Computed values

[r²SCAN+rVV10] α-cristobalite SiO2(101) with 4.9 single Si-OH groups per nm², etch step (*O)3SiF + HF(g) + H2O(g) → (*O)2SiF2 + *OH + H2O(g) (HF breaking the Si-O back bond, with H2O as the proton's relay), surface unit cell of 1.63 nm² (remark: not checked against measurements; a better way to the gas may need less): desorption energy of the gaseous product = 0.56 eV
[HSE06-D3(BJ)//r²SCAN+rVV10] otherwise clean Si(001)-(2×1) surface, reaction Ga(C2H5)2* → GaC2H5* + H* + C2H4(g) (β-hydride elimination; the group's β H atom goes to a surface Si atom that is three or more bonds from its site) at the two atoms of one dimer (Si-Ga(C2H5)2 and Si-H), surface cell area 2.36 nm² (remark: not checked against measurements; the surface rearranged as it relaxed): desorption energy of the gaseous product = 0.46 eV